First-principles data

When an O vacancy (charge +1; the missing O was bonded to 1 In and 3 Ga; nearest metals Ga at 2.0 Å, Ga at 2.3 Å, Ga at 2.4 Å, In at 2.5 Å and Ga at 3.7 Å) in amorphous InGaZnO4 is calculated with LAK on r2SCAN geometries (remark: not checked against measurements; a learned potential made the glass; it may ionize in a larger cell; this form is never the stable one in HSE06), the standard deviation of the full EPR spectrum due to In, Ga and H hyperfine splittings is 103.6 mT, the rms width of the whole ESR spectrum from In, Ga and H hyperfine coupling with the dominant nucleus omitted is 31.7 mT and the spin PR (fraction of the ~170-atom supercell) is 0.036.